DFT-r2SCAN run on Pt4 Si3 Sr2 Zn1 (P-4m2) finished: Fermi-level density of states = 0.50 per eV per atom
DFT-r2SCAN run on B4 Ta2 V1 (Immm) finished: Fermi-level density of states = 0.34 per eV per atom
DFT-r2SCAN run on Ba1 Ga3 Ni1 (Cmcm) finished: Fermi-level density of states = 0.51 per eV per atom
DFT-r2SCAN run on Bi1 Mn2 Se4 (Cmcm) finished: Fermi-level density of states = 0.29 per eV per atom
DFT-r2SCAN run on Ag12 Mg1 Zn6 (R-3) finished: Fermi-level density of states = 0.26 per eV per atom
DFT-r2SCAN run on Mn1 Sc2 Si2 Ti1 (P-4m2) finished: Fermi-level density of states = 0.53 per eV per atom
r2SCAN+rVV10 run on K2 Mn1 Sb2 Se6 (C2/m) finished: Fermi-level density of states = 0.46 per eV per atom
DFT-r2SCAN run on Au14 In1 Sn1 (P4/mmm) finished: Fermi-level density of states = 0.27 per eV per atom
DFT-r2SCAN run on Al1 Pd1 Y4 (F-43m) finished: Fermi-level density of states = 0.95 per eV per atom
DFT-r2SCAN run on Co3Ni2Rh2 (C2/m) finished: Fermi-level density of states = 0.98 per eV per atom
DFT-r2SCAN run on full-Heusler YPd2Sn finished: Fermi-level density of states = 0.46 per eV per atom
r2SCAN+rVV10 run on C1 Nb1 Te2 V1 (P3m1) finished: Fermi-level density of states = 0.24 per eV per atom
r2SCAN+rVV10 run on Ag2 Na1 Np3 S8 (R3m) finished: Fermi-level density of states = 0.21 per eV per atom
DFT-r2SCAN run on Al1 Mo1 V14 (P4/mmm) finished: Fermi-level density of states = 1.39 per eV per atom
DFT-r2SCAN run on Nb5Mo4Mn (P4/mmm) finished: Fermi-level density of states = 0.66 per eV per atom
DFT-r2SCAN run on Ta3Mn (P4/mmm) finished: Fermi-level density of states = 0.61 per eV per atom